Computed values

Ba2Mg2SeS3 (Cm, no. 8) | r2SCAN+rVV10 | static k value 14.4
RbTlI2Br2 (I4mm, no. 107) | hybrid DFT (HSE06) | computed Eg (direct) 2.94 eV
cubic Cu2Te | r2SCAN+rVV10 | enthalpy of formation 0.11 eV atom⁻¹; vs experiment: Cu2Te (phase not stated): formation enthalpy = -10 kcal/mol (298 K)
MoH (Fm-3m) | DFT (PBE) | cell volume per atom 8.8 Å3/atom